Simulation summary

Formula  Space group  Method  Result
Sr2Cu3Zn2  C2/m  DFT (r2SCAN)  calculated band gap 0.0 eV
NiIrZnGa  F-43m  DFT (r2SCAN)  sizes of spin moments (with spin-orbit coupling, Ni) 0.22 μB; net spin moment (with spin-orbit coupling) 0.25 μB per formula unit
MgCuAs  P4/nmm  DFT (r2SCAN)  calculated least direct gap slope with log volume -5.00 eV; hydrostatic bulk modulus 86.0 GPa
C16H20CuMo6N6O22  P-1  r2SCAN+rVV10  gap slope with pressure -73.0 meV/GPa; calculated gap slope with log volume 1.83 eV; calculated least direct gap slope with log volume 1.83 eV; hydrostatic bulk modulus 25.1 GPa
Cu2CoF6  Cc  r2SCAN+U  net magnetic moment 0.0 μB/atom
Ta6Mo  I4/mmm  DFT (r2SCAN)  volume 18 Å³/atom
C16H9NO2S  P-1  r2SCAN+rVV10  quadrupole coupling size (S) 26.8 MHz; highest NQR line (S) 14.2 MHz
NiPt9Ga2  P4/mmm  DFT (r2SCAN)  states at the Fermi level 0.86 per eV per atom